Crystal, Symmetry, System, Functional, Remark, Result, observed
BaCoC2O6, R-3m, ↑↓↑↓ spin stacking of (0001) planes, r2SCAN+rVV10, -, electronic density of states near the Fermi level (within about 0.4 eV) 0.268 states/eV per atom; maximum local spin moment 2.641 μB, -
Zn2SnAs3, Cc, -, PBEsol, -, electronic density of states near the Fermi level (within about 0.4 eV) 0.382 states/eV per atom, -
C12H8N2Te4, P-1, "under biaxial strain of +2% in the (001) plane, other dimensions fixed", HSE06+D3(BJ), -, electronic density of states near the Fermi level (within about 0.4 eV) 0.073 states/eV per atom; total energy per atom referenced to zero strain 1.546 meV/atom; half-trace of the in-plane stress tensor (compression negative) 0.842 GPa, -
SiPd2, I4/mmm, -, WC, -, electronic density of states near the Fermi level (within about 0.4 eV) 0.341 states/eV per atom, -
AmP, R-3m, -, HSE06, not the ground state, electronic density of states near the Fermi level (within about 0.4 eV) 0.757 states/eV per atom; maximum local spin moment 6.023 μB, -
Hf6NO, P-3, -, PBEsol, -, electronic density of states near the Fermi level (within about 0.4 eV) 0.548 states/eV per atom, -
W3ZrS8, P-6m2, -, rSCAN, -, electronic density of states near the Fermi level (within about 0.4 eV) 0.132 states/eV per atom, -
NiCu10Al3, P3m1, at 8 GPa, PBEsol, doubtful, electronic density of states near the Fermi level (within about 0.4 eV) 0.392 states/eV per atom, -
TaWMo2S8, Cm, "under biaxial strain of -3.6% in the (100) plane, other dimensions fixed", MS1, -, electronic density of states near the Fermi level (within about 0.4 eV) 0.282 states/eV per atom, -
Ca4PtAg, C2/c, +1.6% (001) biaxial strain, PBEsol, -, electronic density of states near the Fermi level (within about 0.4 eV) 0.650 states/eV per atom; total energy per atom referenced to zero strain 2.304 meV/atom; half-trace of the in-plane stress tensor (compression negative) 0.921 GPa, -
Nb3Mn5Co3Zn, P3m1, +0.75% [0001] uniaxial strain, r2SCAN, doubtful, electronic density of states near the Fermi level (within about 0.4 eV) 0.982 states/eV per atom; DOS spin polarization near E_F -14.72 %; maximum local spin moment 2.440 μB, -
Y3Cu4As4, Immm, -, r2SCAN, -, electronic density of states near the Fermi level (within about 0.4 eV) 0.379 states/eV per atom, -
PtMoO4, P-1, -, MS-PBEl, -, electronic density of states near the Fermi level (within about 0.4 eV) 0.297 states/eV per atom, -
PtAu3Pd3Al, C2/c, -, PBEsol, -, electronic density of states near the Fermi level (within about 0.4 eV) 0.439 states/eV per atom; Hill shear modulus 50.49 GPa; modulus of elasticity (Hill average) 139.5 GPa; Voigt-Reuss-Hill Poisson ratio ν_VRH 0.382; isotropic aggregate V_P 4.152 km s⁻¹; aggregate shear-wave velocity V_S 1.815 km s⁻¹, -
ordered Ta0.25Nb0.75Ni2Cu, Fmm2, at 2.5 GPa, r2SCAN, -, electronic density of states near the Fermi level (within about 0.4 eV) 0.574 states/eV per atom, -
Ni8AuAgSn2, P3m1, -, LDA, -, electronic density of states near the Fermi level (within about 0.4 eV) 1.053 states/eV per atom, -
RhPdIn2, P4/mmm, P4/mmm (form 1) before relaxation, PBEsol, -, electronic density of states near the Fermi level (within about 0.4 eV) 0.435 states/eV per atom; Hill shear modulus 36.76 GPa; modulus of elasticity (Hill average) 102.3 GPa; elastic constant C11 182.9 GPa; elastic constant C12 139.6 GPa; elastic constant C13 149.8 GPa, -
MoPt2Cd, P4/mmm, -, LDA, -, electronic density of states near the Fermi level (within about 0.4 eV) 0.539 states/eV per atom, -
Ti6Co4Si3Ge3, Amm2, -, PBEsol, -, electronic density of states near the Fermi level (within about 0.4 eV) 0.803 states/eV per atom, -
HfZr5C6, C2/m, +2.25% (100) biaxial strain, LDA, -, electronic density of states near the Fermi level (within about 0.4 eV) 0.167 states/eV per atom, -
ordered VPtS3Te0.5Se0.5, Cm, same cell size and shape as Nb2Pt2S6TeSe, HSE06, "doubtful: the cells may be in different spin or electronic states, so their differences needn't come from the stated change", electronic density of states near the Fermi level (within about 0.4 eV) 0.135 states/eV per atom; DOS spin polarization near E_F 41.66 %; maximum local spin moment 1.248 μB, -
TiNiCo6, P4/mmm, "P4/mmm ordered phase, 33% dissimilar pairs", PBEsol, -, electronic density of states near the Fermi level (within about 0.4 eV) 1.173 states/eV per atom; DOS spin polarization near E_F -56.32 %; maximum local spin moment 1.586 μB; MAE (positive for easy axis) -0.003 meV/atom; K_MCA (> 0 for an easy axis) -0.049 MJ/m³; m_L (most magnetic element) 0.066 μB, -
ordered Mg0.5Cd0.5Y3Sn2, P4/mmm, -, HSE06, -, electronic density of states near the Fermi level (within about 0.4 eV) 0.586 states/eV per atom, -
Hf2ZrCr3N6, P-62m, -, MS-B86bl, "doubtful: the average over energy may be far from the value at the Fermi level itself, and can even change the other way", electronic density of states near the Fermi level (within about 0.4 eV) 0.635 states/eV per atom, -
Fe4CoNi15, P4/mmm, at 12 GPa, r2SCAN, -, electronic density of states near the Fermi level (within about 0.4 eV) 0.708 states/eV per atom; DOS spin polarization near E_F -60.64 %; maximum local spin moment 3.139 μB, -
spinel iron orthotitanate, Fd-3m, -, PBEsol, -, electronic density of states near the Fermi level (within about 0.4 eV) 0.486 states/eV per atom; DOS spin polarization near E_F -99.50 %; maximum local spin moment 3.532 μB, "Fe2TiO4 (phase not stated): ordered moment = 4.2 μB (for Fe, 4.2 K)"
Ta2WTiSe8, P-6m2, -, rev-vdW-DF2, -, electronic density of states near the Fermi level (within about 0.4 eV) 0.490 states/eV per atom, -
AgIn8Bi2, C2/m, -2.4% (100) biaxial strain, r2SCAN, -, electronic density of states near the Fermi level (within about 0.4 eV) 0.440 states/eV per atom, -
Au3Cu, P2_1/m, -, HSE06, -, electronic density of states near the Fermi level (within about 0.4 eV) 0.231 states/eV per atom, -
Lu3Sc3P2As3Sb, Cm, -, OFR2, -, electronic density of states near the Fermi level (within about 0.4 eV) 0.133 states/eV per atom, -
ZrSnSi6C4Ge4, Amm2, -, PBEsol, -, electronic density of states near the Fermi level (within about 0.4 eV) 0.267 states/eV per atom, -
Ti2NbCu6Al3, P4/mmm, -1% biaxial strain in the (001) plane, r2SCAN, -, electronic density of states near the Fermi level (within about 0.4 eV) 0.473 states/eV per atom; DOS spin polarization near E_F 9.48 %; maximum local spin moment 0.763 μB, -